DFT results

mono-Cl-terminated Ge(100)-(2×1) (one Cl bonded to each dimer atom), etch step (*Ge)GeCl3 + F(g) → *Ge• + GeCl3F(g) (F• breaking the last Ge-Ge back bond; once the site has reacted with 2 Cl2), lateral cell area of 1.28 nm² by rev-vdW-DF2//r²SCAN+rVV10 (remark: not checked against measurements; includes the strain of a crowded layer) -> adsorption energy of the reactant in the initial state, negative when bound -0.92 eV, reaction energy at infinite separation of both reactants and products -4.63 eV, final-state energy before desorption, relative to the separated reactants -4.94 eV, desorption energy of the volatile product 0.30 eV